Formula & Space group & Theory & Remark & Energy of mixing ΔE_mix (reference states: BP and AlP, both in space group F-43m) [meV per atom] \\
\hline
AlB3P4 & P-43m, cubic & PBE & - & 258.3 \\
Al3BP4 & P-43m, cubic & PBE & - & 164.6 \\
AlBP2 & P-4m2, tetragonal & PET-OMAD-S (machine-learned potential) & doubtful: the cell and its end members may not have kept one structure & 247.5 \\